First-principles data

At the r2SCAN+rVV10 level, the reaction AsH3(g) → AsH2* + H* (dissociative adsorption) at two top atoms that surface each other across a trough (bare Si and bare Si) on Si(110) surface with its remaining dangling bonds terminated by H (1.25 nm² cell) (remark: not checked against measurements) shows an E_ads before reaction (negative = bound) of -0.23 eV and an E_rxn (product vs. separated reactants) of -2.64 eV.
At the HSE06-D3(BJ)//r2SCAN+rVV10 with a CCSD(T) cluster correction level, the etch step (*O)3Si(SH) + HCl(g) → (*O)2SiCl(SH) + *OH (HCl breaking the Si-O back bond) on OH-terminated SiO2(101) (α-cristobalite, single silanols, 4.9 OH nm⁻²) (1.63 nm² cell) (remark: not checked against measurements) shows an adsorption energy E_ads before reaction (negative = exothermic) of -0.43 eV and an energy of reaction (infinitely separated reactants to product) of 1.05 eV.